Within r²SCAN, the (021) surface plane of Sc5Co [Cmcm] is found to have a surface energy per unit area of 1.2 J/m2.
Within r²SCAN+rVV10, the (130) surface plane of RaBiO2Cl [Cmcm] is found to have a surface energy per unit area of 0.5 J/m2.
Within r²SCAN, the (11-21) surface of NbCrGe [P-62m] is found to have a surface energy per unit area of 1.9 J/m2.
The (130) surface plane of Bi2MoO6 [Cmce] was studied in r²SCAN, where its surface energy per unit area equals 0.5 J/m2.
The (210) surface plane of MgTaOs2 [Fm-3m] was studied in r²SCAN, where its surface energy per unit area equals 2.9 J/m2.
Within r²SCAN, the (111) surface plane of antiperovskite Ti3InN is found to have a surface energy per unit area of 1.9 J/m2.
The (30-2) surface of Hg2Cd2ZnTe5 [Cm] was studied in r²SCAN+rVV10, where its surface energy per unit area equals 0.3 J/m2.
Within r²SCAN, the (100) surface plane of Sc4Rh7Ge6 [Im-3m] is found to have a surface energy per unit area of 1.9 J/m2.